Calculated properties

formula & case & functional & remark & segregation energy E(covered top-layer site) − E(atomic layer 5) [eV] \\
\hline
H-covered AlN(0001)-(2×2) surface with N adatoms & neutral B atom on Al's site, surface cell area 1.00 nm² & r²SCAN+rVV10 & this method missed its lab check & -0.93 \\